Computed values

formula & space group & case & method & remark & result \\
\hline
YAl₃N₄ & No. 8 & Al-site Cu (Cu(Al)), ordered compound, not a random alloy, Wyckoff site 2a, 4 × N at d_avg = 1.96 Å & HSE06 & less sure for a partly filled d or f shell; a charge may not be stable; the carriers may be the host's own; the host's gap may be too narrow; this method missed its lab check & (+4/+3) defect level above the top of the valence band 0.24 eV; (+4/+3) defect level below the bottom of the conduction band 3.50 eV \\
gas-phase dissociative ionization e⁻ + RuCpEt(CO) → RuCp(CO)⁺ + C2H5 + 2 e⁻ & - & - & ωB97M-V//ωB97X-D3(BJ) & not checked against measurements & 0 K thermochemical threshold energy 9.35 eV \\
the gas-phase protolysis MoCl4 + HN(CH3)2 → Mo(N(CH3)2)Cl3 + HCl & - & - & ωB97X-D3(BJ) & - & length of the newly formed Mo–N bond in the first product 1.86 angstrom; Mo–N Mayer bond order in the first product (new bond) 1.20; first product's Hirshfeld charge on molybdenum 0.61 e; length of the newly formed H–Cl bond in the second product 1.28 angstrom; MBO(H–Cl) for the new bond in the second product 0.99 \\
SrTiO₃ in its perovskite form & - & (110) film clamped to the lattice of SrIrO3, space group Cc, pseudocubic axes a ≤ b, single domain at 0 K and fixed strain & PBEsol & the same calculation in r2SCAN+rVV10 missed its lab check; a very soft mode makes the permittivity uncertain normal to the film; the cell is polar, so this may be a frozen ferroelectric's response; omits the quantum motion that keeps real SrTiO3 non-polar & lowest principal static dielectric constant 80.8; middle eigenvalue of ε_static 251; max. principal static k-value 357 \\
the gas-phase dissociative electron attachment e⁻ + TaOCl2 → TaCl2⁻ + O & - & - & PBE0-D3(BJ)//ωB97X-D3(BJ) & not checked against measurements; a ground state's spin is unsure & 0 K thermochemical threshold energy 6.55 eV \\
ethylenediamine-assisted hydrolysis of the Si–O bond in the low-k organosilicate cluster model Si(OSiH₃)₂(CH₃)–OSiH₃ in aqueous solution & - & with 3 extra explicit water molecules and 1 M etchant, via an associative route & PBE0-D3(BJ)/SMD//B3LYP-D4 & this method missed its lab check & Gibbs free energy of association of the separated reactants into the reactant complex at 25 °C 26.6 kJ mol⁻¹; relative Gibbs energy of TS1 (Si-O bond forming and H transfer, 25 °C, separated reactants taken as zero) 63.1 kJ mol⁻¹; Gibbs free energy of the intermediate (adduct) relative to the separated reactants at 25 °C 44.0 kJ mol⁻¹; G(TS2) − G(separated reactants) for the Si–O bond-breaking step at 25 °C 57.3 kJ mol⁻¹; free energy of the product complex with respect to the isolated reactants at 25 °C 9.6 kJ mol⁻¹ \\
underdense amorphous InGaZnO₄ of density 5.53 g/cm³ & - & O atom (bonded to 1 In, 1 Ga and 1 Zn at 1.82 to 2.15 Å), sample 4, generated by quenching, no defect introduced & LAK on r2SCAN geometries & such values missed their lab check; a learned potential made the glass & ¹⁷O quadrupole coupling constant (C_Q) 5.49 MHz \\
O-deficient t-Hf₀.₅Zr₀.₅O₂ (P42/nmc) with 3.12% of O sites vacant and uncompensated & - & cell and ions relaxed to zero stress, single Hf₁₆Zr₁₆O₆₂ SQS cell & r²SCAN & the same calculation in r2SCAN+rVV10 missed its lab check & energy above the polar orthorhombic phase (Pca2_1) 46.0 meV per formula unit \\
rupture of the silicon-silicon dimer bond of SiH-Si by the aqueous OH⁻ anion in a model silicon cluster (a nine-atom cage taken from Si(100) and passivated with hydrogen) & - & 3 extra explicit H2O, [etchant] = 1 M, direct, adduct-free alternative to the lowest pathway found & ωB97M-V/C-PCM//B3LYP-D4 & this method missed its lab check & ΔG‡ at 25 °C (maximum rise in G from the reactants or any prior minimum) 53.7 kJ mol⁻¹ \\
amorphous In-Ga-O with In:Ga = 1:1 & - & O atom (neighbours Ga at 1.84 Å (which has 4 O), In at 2.05 Å (3 O), In at 2.19 Å (5 O); 1.9 Å from the defect) at an O vacancy holding one H (charge 0; as H on metal; the missing O was bonded to 3 In and 1 Ga; nearest metals In at 1.6 Å, Ga at 2.2 Å, In at 2.3 Å, In at 3.3 Å and Ga at 3.6 Å) & HSE06 on r2SCAN geometries & a learned potential made the glass; this form is never the stable one in HSE06 & s-channel spin population in the atom's projector augmented-wave sphere 0.005 electrons; p contribution to the atom's net spin in its projector augmented-wave (PAW) sphere 0.073 electrons \\
twofold-coordinated N with a dangling bond (bonded to two Si) near the Si₃N₄/Si(001) interface & - & 3.0 Å into the amorphous Si3N4 from interface 1, total charge 0, reaction: N• + H2 → N-H + H & r²SCAN & one path at one site in one model; the released atom ends up bonded, not free; an end point may not be fully relaxed; not checked against measurements & reverse barrier 1.07 eV \\
O-deficient t-ZrO₂ (P42/nmc) with 3.12% of O sites vacant and uncompensated & - & coherent with the polar phase's (111) plane at +2% biaxial strain, in its own energetically preferred orientation, Zr₃₂O₆₂ simulation cell & PBEsol & not checked against measurements; the tetragonal cell is distorted, and is tetragonal only on average; the atoms moved further after the cell was relaxed, which leaves some stress & tr(ε∞)/3 6.04 \\
gas-phase reaction Si(OMe)3(StBu) → Si(OMe)3(SH) + Me2C=CH2 & - & - & r2SCAN-D4//PBE0-D3(BJ) & not checked against measurements & enthalpy of activation, ΔH‡, at T = 298 K for one step 178.0 kJ mol⁻¹ \\
reaction of adsorbed Mo(OH) with adsorbed H to give adsorbed Mo and adsorbed H₂O on the (110) surface of molybdenum & - & - & optB88-vdW//rev-vdW-DF2 & the same calculation in rev-vdW-DF2 missed its lab check; the saddle is only one stage's, and another may be higher; DFT didn't follow the whole path & energy barrier measured from the isolated adsorbed reactants 1.47 eV \\
gaseous nitrosyl fluoride (FNO) & - & O atom (bonded to N), isolated molecule & r2SCAN ΔSCF on r2SCAN+rVV10 geometries & - & O 1s binding energy (referenced to the vacuum level, calibrated to one measured line) 543.78 eV; O 1s core-level shift with respect to O bound to 2 H atoms in gaseous H₂O 3.88 eV; initial-state O 1s chemical shift referenced to O bonded to 2 H atoms in the free H₂O molecule 4.48 eV; final-state contribution to the O 1s core-level shift relative to O bonded to 2 H in gas-phase H₂O -0.60 eV \\
gas-phase reaction WEt6 → WEt5 + Et & - & - & a collision-limit estimate on PBE0-D3(BJ) & not checked against measurements & log10 of an upper bound on the high-pressure rate constant in s⁻¹ at 200 °C 9.8; log10 of an upper bound on the high-pressure rate constant in s⁻¹ at 300 °C 11.9 \\
gas-phase dissociation SiF3(NHtBu) → SiF3 + NHtBu & - & - & r2SCAN-D4//ωB97X-D3(BJ) & not checked against measurements & dissociation energy at 0 K 4.55 eV \\
hydrogen-terminated silicon (110) with one Si-H bond per top-layer atom & - & etch step (*Si)(*SiH)SiH2 + H(g) → (*Si)SiH3 + *SiH• (H• breaking the Si-Si chain bond; once the site has reacted with 1 H2), simulation box with 1.25 nm² in-plane area & r2SCAN+rVV10 & its k-points omit Γ, so the gap may be too wide & slab HOMO energy vs. vacuum before the reaction step -5.32 eV; slab LUMO energy vs. vacuum before the reaction step -3.25 eV \\
Ta₃N₅ glass & - & reaction Ta-N + H2O → Ta-OH + H-N of one molecule with one Ta-N bond, for cleavage of one 2.06 Å bond selected for a low transition-state energy, where the attacked Ta has 6 N neighbors and the departing N has 3 Ta neighbors, with angles of 103° and 119° to the bond at that N & transition-state theory on r2SCAN+rVV10 & not checked against measurements; a learned potential made the glass; other bonds change too; the search is unsure in glasses with a metal; includes the molecule's move from another atom, where it may react more easily; the attacked bond doesn't fully break; no tunnelling or back reaction & log₁₀ of the elementary-step rate constant in s⁻¹ once the molecule has reached the bond, at 400 °C 11.3; log₁₀ of the elementary-step rate constant in s⁻¹ once the molecule has reached the bond, at 900 °C 12.2 \\
H at the Σ13 (431)[-111] symmetric tilt grain boundary in fcc Cu & - & one solute atom per 0.98 nm² & r²SCAN & this method missed its lab check & segregation energy at the most stable site, relative to an interstitial site in bulk Cu (negative = favorable segregation) -0.20 eV \\
amorphous SiO₂ surface bearing 4.1 OH groups per nm² & - & tetrakis(dimethylamido)hafnium adsorbed on a full inhibitor layer of butyl(dimethylamino)dimethylsilane (bound by SiMe2(nBu)(NMe2) + H* → SiC6H15* + C2H7N; 2.1 per nm²), 1.45 nm² of surface per supercell & transition-state theory on rev-vdW-DF2//r2SCAN+rVV10 & not checked against measurements; one patch of a glass that a learned potential made; the slab has a lower form; with estimated vibrations & Ea(molecular desorption, 250 °C) in the Arrhenius rate law 0.68 eV; log10[k_des,mol (s⁻¹)] at 150 °C 11.0; log10[k_des,mol (s⁻¹)] at 250 °C 12.5 \\
gaseous FeCp(CO)2⁺ & - & triplet, cation of: dicarbonyl(cyclopentadienyl)iron & ωB97X-D3(BJ) & - & zero-point energy 2.777 eV \\
the gas-phase dissociation Zr(NH2)2 → Zr(NH2) + NH2 & - & - & r2SCAN-D4//ωB97X-D3(BJ) & not checked against measurements; a ground state's spin is unsure & dissociation energy at 0 K 4.27 eV \\
gaseous TiF2(NMe2)⁺ & - & cation of: (dimethylamido)difluorotitanium & ωB97M-V//ωB97X-D3(BJ) & - & multiplicity of the electronic ground state 1 \\
AlN, layered hexagonal, buckling suppressed by constraint, Lu dopant on 16.7% of cation sites & - & cell and ions relaxed to zero stress, single Al₄₀Lu₈N₄₈ SQS cell & r2SCAN+rVV10 & - & ECN(Al) 4.4; mean interatomic distance from Al to its bonded neighbors 1.962 angstrom; ECN(Lu) 4.9; mean interatomic distance from Lu to its bonded neighbors 2.167 angstrom; ECN(N) 4.3; mean interatomic distance from N to its bonded neighbors 1.984 angstrom \\
a 5-atom Nb cluster on monolayer WSe2 & - & unreacted with the surface & PBEsol & the same calculation in r2SCAN+rVV10 missed its lab check; the program warned about an electronic state & energy of the heaped or upright form less the flat-lying form -1.87 eV \\
Sn-O bond-breaking step in the wet etch of Sn(OH)₃-OSi(OH)₃ (cluster model of Sn silicate) by aqueous H₂O₂ (O-O bond retained) & - & 3 additional explicit waters, etchant concentration 1 mol/L, via initial coordination of the entering group to the metal & ωB97M-V/SMD//B3LYP-D4 & this method missed its lab check; the change with temperature is unreliable; the metal has fewer neighbors than in many solids, so may react far more easily than its film; the metal may hold too few waters; ωB97M-V's barriers on metals are below measured ones; forms with a further bridge, which can be much lower, were left out & ΔG‡ at 80 °C (maximum rise in G from the reactants or any prior minimum) 53.8 kJ mol⁻¹; log10 of the Eyring rate constant per bond (s⁻¹) at 80 °C and 1 M etchant 4.9 \\
O⁻ + GaH⁺ ion-pair channel of gas-phase Ga(O)H under electron impact & - & - & PBE0-D3(BJ)//ωB97X-D3(BJ) & not checked against measurements & 0 K thermochemical threshold energy 11.19 eV \\
amorphous In-Ga-O with In:Ga = 1:5 & - & Ga atom (neighbours O at 1.87, 1.87 and 1.89 Å; nearest metal Ga at 3.19 Å; 1.9 Å from the defect) with the most spin in its sphere at an O vacancy (charge +1; the missing O was bonded to 1 In and 3 Ga; nearest metals Ga at 1.9 Å, Ga at 2.2 Å, Ga at 2.3 Å, In at 2.5 Å and Ga at 3.4 Å) & LAK on r2SCAN geometries & not checked against measurements; a learned potential made the glass; the isotropic part lacks core polarization; this form is never the stable one in HSE06 & Ga-69 isotropic HFCC 2244 MHz; ⁶⁹Ga hyperfine tensor eigenvalue closest to zero 2182 MHz; ⁶⁹Ga hyperfine principal value (intermediate in magnitude) 2184 MHz; largest-magnitude principal value of the ⁶⁹Ga hyperfine tensor 2365 MHz \\
N_O in amorphous In-Ga-Zn-O (In:Ga:Zn = 1:2:1) & - & at an O site originally bonded to Ga at 1.84 Å, Zn at 1.88 Å, Ga at 1.88 Å & DD-PBE0 & a learned potential made the glass; not checked against measurements, and a related check on crystals missed; a single hole may be bound too weakly; one site in one model; may include the glass's own relaxation & correlation energy U including structural relaxation -0.55 eV \\
electron-impact dissociative attachment of SnH₂(SiH₃) gas forming SnH(SiH₃) and H⁻ & - & - & CCSD(T)//ωB97X-D3(BJ) & not checked against measurements & 0 K thermochemical threshold energy 1.41 eV \\
Ta(CH₃O)N adsorbed on the N-terminated (10-11) surface of ε-TaN & - & - & rev-vdW-DF2 & - & net atoms-in-molecules (AIM) charge of the adsorbate 0.15 e; ΔΦ (after minus before adsorption) at one adsorbate per 1.12 nm² -0.43 eV; maximum harmonic vibrational wavenumber of the adsorbate 2994 cm-1 \\